Ru3Ga in P63/mmc, neutral Ru-on-Ga antisite, 24-atom cell, Ga-rich / PBEsol / defect formation energy -0.6 eV
Ga2In2AsSb3 in P1, triclinic, neutral V_Ga (next to 4 Sb), 32 atoms per supercell, pure elements as reference / PBEsol / defect formation energy 2.0 eV
antimony telluride (Sb2Te3) in R-3m, rhombohedral, neutral V_Te (6-fold site), supercell of 35 atoms, under tellurium-rich conditions / r²SCAN+D4 (remark: doubtful: it includes the strain energy of another functional's geometry) / defect formation energy 1.8 eV
CoVSi in F-43m, cubic, neutral v_Co, 24 atoms per supercell, pure elements as reference / r²SCAN (remark: doubtful: it includes the strain energy of another functional's geometry) / defect formation energy 3.3 eV
Co2FeLi3O6 in C2/m, monoclinic, neutral V_O (next to 1 Co, 2 Fe and 3 Li), 36 atoms per supercell, pure elements as reference / PW91 (remark: doubtful: it includes the strain energy of another functional's geometry) / defect formation energy 3.2 eV
AlGaP2 in P3m1, trigonal, neutral V_Ga, 36 atoms per supercell, pure elements as reference / PBE+D3 (remark: doubtful: it includes the strain energy of another functional's geometry) / defect formation energy 4.4 eV
cubic GaMo4Se8, neutral Mo_Se (4-fold site), 26 atoms per supercell, pure elements as reference / PBEsol / defect formation energy 4.0 eV
Al2Ru in I4/mmm, tetragonal, neutral H_i, supercell of 27 atoms, under ruthenium-rich conditions / PET-OMat-S (machine-learned potential) / defect formation energy 0.9 eV
kesterite copper zinc silicon selenide, neutral Cu_Si, 32 atoms per supercell, pure elements as reference / PET-OMAD-S (machine-learned potential) / defect formation energy 1.4 eV
PtPdSi in Amm2, neutral Pd-on-Pt antisite (4-fold site), 36-atom cell, from the pure elements / PBEsol / defect formation energy 0.0 eV
CdI2-type iron(II) iodide, neutral Fe_i, supercell of 24 atoms, under iodine-rich conditions / PET-OMat-S (machine-learned potential) (remark: doubtful: it includes the strain energy of another functional's geometry) / defect formation energy 1.5 eV
CuTe2 in Pa-3, neutral Cu-on-Te antisite, 24-atom cell, Te-rich / optB88-vdW (remark: doubtful: it includes the strain energy of another functional's geometry) / defect formation energy 0.8 eV
WVN2 in Imm2, orthorhombic, neutral v_N, 32 atoms per supercell, pure elements as reference / r²SCAN+SOC (remark: doubtful: it includes the strain energy of another functional's geometry) / defect formation energy 2.3 eV
Zn2SSe in P-4m2, tetragonal, neutral V_Se, referenced to the elemental phases, 32 atoms per supercell, biaxial ε∥ = -1% in (001) / MACE-MPA-0 (machine-learned potential) / defect formation energy 3.4 eV
AlIn4As4Sb in Cm, monoclinic, neutral V_As (site 4 of 4), 30 atoms per supercell, pure elements as reference / PBEsol / defect formation energy 2.3 eV
Al4N3P in P3m1, trigonal, neutral V_Al (site 4 of 4), 32 atoms per supercell, pure elements as reference / SCAN (remark: doubtful: it includes the strain energy of another functional's geometry) / defect formation energy 4.3 eV
NiAs-type BaO in P63/mmc, neutral O vacancy, 36-atom cell, Ba-rich / r²SCAN / defect formation energy 0.7 eV
cubic perovskite cesium cadmium fluoride, neutral Cu_i, 40 atoms per supercell, pure elements as reference / r²SCAN+D3(BJ) (remark: doubtful: it includes the strain energy of another functional's geometry) / defect formation energy 4.5 eV
AlGaSb2 in R3m, rhombohedral, neutral Sb_Ga, 28 atoms per supercell, pure elements as reference / LDA / defect formation energy 1.6 eV
Sc5InN6 in Cmmm, neutral H interstitial, 24-atom cell, from the pure elements / PBEsol / defect formation energy 1.0 eV
Al3GaN2As2 in R3m, rhombohedral, neutral Al_Ga, 32 atoms per supercell, pure elements as reference / MACE-MPA-0 (machine-learned potential) / defect formation energy -0.8 eV
IrLaSi3 in I4mm, tetragonal, neutral V_La, 25 atoms per supercell, pure elements as reference / vdW-DF-cx (remark: doubtful: it includes the strain energy of another functional's geometry) / defect formation energy 4.9 eV
SnCs2BrI5 in I4mm, tetragonal, neutral Sn_i, 36 atoms per supercell, pure elements as reference / LDA (remark: doubtful: it includes the strain energy of another functional's geometry) / defect formation energy -0.8 eV
Si2N2O in Cmc21, neutral O interstitial, 30-atom cell, from the pure elements / PBE+D4 (remark: doubtful: it includes the strain energy of another functional's geometry) / defect formation energy 1.4 eV